Computed values

| compound | space group | system | functional | remark | result |
|---|---|---|---|---|---|
| GdSbBr6 | #5 | - | r2SCAN+rVV10 | - | saturation magnetisation μ_0M_s 0.30 T |
| Mg2AsN3 | #36 | H in an interstitial position, Δμ at the growth limit of lowest defect ΔH_f | r2SCAN with HSE06 band edges | - | ΔH_f (E_F = E_VBM + E_g/2) 1.29 eV |
| copper(II) thiocyanate(101) surface | #2 | outermost layer CuS2C2N2, subsurface CuS2C2N2 | r2SCAN+rVV10 | - | sphere-integrated magnetisation of the outermost copper atoms 0.47 μ_B |
| lanthanum diselenide(111) surface | #129 | outermost layer La, subsurface Se | r2SCAN+rVV10 | - | shift of the outer La atoms toward the vacuum, relative to the slab midplane -0.20 Å |
| Sr0.486Ba0.514O2 | I4/mmm | random alloy | r2SCAN | - | alloy formation energy relative to the end members 11.5 meV atom⁻¹; Ω (regular solution model) 0.138 eV per shared site; crystal density 5.19 g/cm^3; excess volume relative to Vegard's law 1.6 % |
| magnesium chloride diammoniate | #12 | vacancy on the H sublattice, Wyckoff 8j, x = 0.19, y = 0.4, z = 0.86 | r2SCAN+rVV10 with HSE06 band edges | The perfect crystal gains by a distortion that a defect or a carrier set off in another calculation, so it is probably unstable at 0 K, and these numbers are for the undistorted form | (+1/0) CTL above the VBM 1.11 eV; (+1/0) CTL below the CBM 5.26 eV; (0/−1) CTL above the VBM 3.27 eV; (0/−1) CTL below the CBM 3.11 eV |
| CuPrGe2(131) surface | #63 | outermost layer Cu, subsurface Ge | r2SCAN | - | work function 3.94 eV |
| Cu2Al2Se3S | C2 | S on Se's site, site 4c at 0.25 0.73 0.75, in the growth that favours it most | r2SCAN with HSE06 band edges | - | formation energy at the VBM for charge state 0 0.06 eV; formation energy at the VBM for charge state -1 3.06 eV; formation energy at the VBM for charge state -2 5.43 eV |
| B2 FeV(110) surface | - | outermost layer FeV, subsurface FeV | r2SCAN | - | shift of the outer V atoms toward the vacuum, relative to the slab midplane -0.01 Å; shift of the outer Fe atoms toward the vacuum, relative to the slab midplane -0.07 Å |
| V3LaO9 | #11 | O self-interstitial | r2SCAN with HSE06 band edges | further charges may be stable | (+2/0) CTL above the VBM 1.07 eV; (+2/0) CTL below the CBM 3.13 eV; (0/−2) CTL above the VBM 2.94 eV; (0/−2) CTL below the CBM 1.26 eV |
| Ag2InAlSe4 | I-4 | Cr on In's site | HSE06 | - | (+1/0) CTL above the VBM 0.14 eV; (+1/0) CTL below the CBM 1.47 eV; (0/−1) CTL above the VBM 0.95 eV; (0/−1) CTL below the CBM 0.65 eV |
| δ-AuSn | P63/mmc | dilute In solute | r2SCAN | it replaces Sn; with a chemical potential of -0.26 eV for the replaced atom | solution energy relative to the elemental solute -0.64 eV |
| BaSm2PtO5 | P4/mbm | (001) surface, ending in half a plane of O over Sm2O, from the bulk band edges | r2SCAN | 4f levels left out | conduction band minimum below the vacuum level 2.60 eV |
| Ni2In3 | P-3m1 | In and Ni on each other's sites, charge: 0 | r2SCAN | - | site-exchange energy for two neighboring atoms 2.18 eV |
| Mo9O26(001) surface | #13 | outermost layer MoO, subsurface O and O and, on the other side, outermost layer O, subsurface O and MoO2 | r2SCAN | - | mean E_surf 0.87 J/m^2; average tensile surface stress (τ_11 + τ_22)/2 0.5 N/m |
| PdCa3 | #62 | neutral vacancy on the Pd sublattice, Pd-rich limit | r2SCAN | - | defect formation energy without geometry optimisation 1.97 eV; net moment change 0.0 μ_B |
| Hf3Zr2Fe2 | C2/m | (001) surface, ending in Hf over Fe | r2SCAN | - | sphere-integrated magnetisation of the outermost iron atoms 1.28 μ_B |
| filled β-manganese Co2Mo3N(110) surface | - | outermost layer a half-occupied layer of Mo2N2, subsurface Mo | r2SCAN | - | surface energy γ 2.88 J/m^2 |
| ordered CdTe0.25Se0.75(11-20) surface | #160 | outermost layer Cd4TeSe3, subsurface Cd4TeSe3, from the bulk band edges | HSE06 | - | conduction band minimum below the vacuum level 4.73 eV |
| FePO4 | Cmcm | (010) surface, ending in half a plane of Fe over 2 O | r2SCAN+U | - | surface energy γ 0.85 J/m^2 |
| alpha-alumina | #167 | substitutional Ge impurity at the Al site paired with H in an interstitial position | HSE06 | shallow levels aren't counted | highest charge state in which the defect is stable 2 e; min. stable charge state -2 e |
| garnet-type Zn3Ca3Te2O12 | - | vacancy on the Zn sublattice, Δμ at the growth limit of lowest defect ΔH_f | r2SCAN with HSE06 band edges | - | formation energy at the VBM for charge state +4 0.74 eV; formation energy at the VBM for charge state +2 1.59 eV; formation energy at the VBM for charge state +1 2.83 eV; formation energy at the VBM for charge state -1 5.37 eV; formation energy at the VBM for charge state -2 7.37 eV |
| bismuth indate(110) surface | #15 | outermost layer a half-occupied layer of In, subsurface O, from the bulk band edges | HSE06 | - | conduction band minimum below the vacuum level 2.31 eV |
| IrV3O9 | C2/c | (100) surface, ending in half a plane of Ir over O | r2SCAN+U | - | shift of the outer Ir atoms toward the vacuum, relative to the slab midplane -0.81 Å |
| cubic dysprosium oxide | - | C in an interstitial position | HSE06 | 4f levels left out | (0/−1) CTL above the VBM 3.69 eV; (0/−1) CTL below the CBM 1.80 eV; (−1/−2) CTL above the VBM 4.49 eV; (−1/−2) CTL below the CBM 0.99 eV |
| InScY2S6 | #146 | vacancy on the In sublattice | r2SCAN with HSE06 band edges | further charges may be stable | (+3/+1) CTL above the VBM 0.46 eV; (+3/+1) CTL below the CBM 2.19 eV; (+1/−1) CTL above the VBM 1.13 eV; (+1/−1) CTL below the CBM 1.52 eV; (−1/−3) CTL above the VBM 1.27 eV; (−1/−3) CTL below the CBM 1.38 eV |
| BeZn3Te4 | #121 | Zn self-interstitial | r2SCAN+rVV10 with HSE06 band edges | further charges may be stable | ZPL (h⁺ capture at q = 0) 1.42 eV; relaxation energy for hole capture in charge state 0 0.32 eV; average phonon energy for hole capture in charge state 0 21 meV; lower-bound estimate of the Huang–Rhys parameter S for hole trapping in charge state 0 15.5; ΔE_b (classical, nonradiative hole capture, q = 0) 0.93 eV; E_em (radiative h⁺ capture, initial charge 0) 1.10 eV |
| BiAuPd2(100) surface | #225 | outermost layer AuBi, subsurface 2 Pd and, on the other side, outermost layer 2 Pd, subsurface AuBi | r2SCAN | - | mean E_surf 1.07 J/m^2; average tensile surface stress (τ_11 + τ_22)/2 0.8 N/m |
| BaAgSF | P4/nmm | Ni on Ag's site | r2SCAN with HSE06 band edges | further charges may be stable | unpaired electron number in the q = +2 state 3; unpaired electron number in the q = +1 state 2; unpaired electron number in the q = 0 state 1; unpaired electron number in the q = -1 state 0.00 |
| alpha-quartz GeO2 | P3121 | Al on Ge's site next to Y on Ge's site | r2SCAN | Al_Ge–Y_Ge can rearrange into a lower defect | metastable (+1/0) CTL above the VBM -0.46 eV |
| Ba2CaPd3O6 | Fmmm | Pd vacancy, site 16n at 0.16 0 0.15 | r2SCAN with HSE06 band edges | further charges may be stable | ZPL of the conduction-band-to-defect transition (initial charge state -1) 2.32 eV; structural relaxation energy after a defect of charge -1 captures an electron 0.57 eV; average phonon energy for electron capture in charge state -1 56 meV; lower-bound estimate of the Huang–Rhys parameter S for electron trapping in charge state -1 10.1; classical barrier for electron capture by multiphonon emission at a center of charge -1 1.34 eV; peak photon energy emitted if electron capture by the -1 charge state is radiative 1.75 eV |
| MnNaF4(001) surface | #14 | outermost layer F, subsurface F and NaMn, from the bulk band edges | HSE06 | - | conduction band minimum below the vacuum level 4.34 eV |